Simulation summary

| formula | symmetry | case | theory | result |
|---|---|---|---|---|
| Sb2Te3 | - | recoiling Sb atom, tetradymite, CN = 6 (Te), 140-atom cell, T = 0 K, r2SCAN+rVV10 cell parameters, knock-on direction ≈3° off [0001] and 53° off the line to a bonded neighbour, straight path missing the Te atom 4.8 Å ahead by 2.2 Å, E_PKA = 4.38 eV, single trajectory | r2SCAN molecular dynamics | time of maximum potential energy 172.1 fs; recoil atom displacement at peak potential energy 2.07 Å; Sb–Sb distance of closest approach in the simulation cell 3.47 Å; minimum Sb–Te pair separation r_min attained in the simulation box 2.58 Å; Te–Te distance of closest approach in the simulation cell 2.94 Å |
| SiC | P63mc | recoiling C atom, polytype 4H, PKA site: one of the inequivalent sites, coordination: 4 Si, cell: 192 atoms, 0 K, recoil angle: ~3° to [0001] and 68° to a bonded neighbor's direction, impact parameter: 0.2 Å to Si at 3.1 Å along the recoil axis, recoil energy: 97.2 eV, one trajectory | r2SCAN molecular dynamics | time of maximum potential energy 55.1 fs; recoil atom displacement at peak potential energy 2.91 Å; C–C distance of closest approach in the simulation cell 1.15 Å; minimum C–Si pair separation r_min attained in the simulation box 0.87 Å; Si–Si distance of closest approach in the simulation cell 1.64 Å |
| GaSb | F-43m | recoiling Sb atom, bonded to 4 Ga, 144-atom cell at 0 K, kicked about 3° off [-1-1-1], 3° from pointing at a bonded neighbour, on a line that passes 0.1 Å from the Ga atom 2.6 Å ahead, one trajectory after a recoil of 8.29 eV | r2SCAN molecular dynamics | time of maximum potential energy 187.9 fs; recoil atom displacement at peak potential energy 0.65 Å; Ga–Ga distance of closest approach in the simulation cell 2.69 Å; minimum Ga–Sb pair separation r_min attained in the simulation box 2.01 Å; Sb–Sb distance of closest approach in the simulation cell 3.33 Å |
| InP | F-43m | recoiling P atom, single 9.09 eV recoil event, 4 In nearest neighbours, 144-atom supercell at 0 K, initial velocity ~3° from [111] and 68° from the vector to one of those neighbours, aimed to miss the In atom 4.4 Å ahead by 2.2 Å | r2SCAN molecular dynamics | time of maximum potential energy 67.4 fs; recoil atom displacement at peak potential energy 3.15 Å; In–In distance of closest approach in the simulation cell 2.59 Å; minimum In–P pair separation r_min attained in the simulation box 2.30 Å; P–P distance of closest approach in the simulation cell 1.94 Å |